DFT results

Q: What does rev-vdW-DF2//r2SCAN+rVV10 give for CF2 adsorbed on α-quartz SiO2(10-10) with 7.6 vicinal silanols per nm² (coverage 0.76 per nm², reacted: CHOF2 (with OH from the surface, on Si)) (remark: the same calculation in r2SCAN+rVV10 missed its lab check; other products may be lower)?
A: The energy change on reactive adsorption of the gas-phase molecule (negative if exothermic) is -1.10 eV.

Q: What does rev-vdW-DF2 give for N2O(ads) on clean Ni(111) (coverage 1.20 per nm², reacted: split into N2 (on Ni) and O (on Ni), 1 N-O bond opened) (remark: the same calculation in r2SCAN+rVV10 missed its lab check; other products may be lower)?
A: The energy change on reactive adsorption of the gas-phase molecule (negative if exothermic) is -3.29 eV.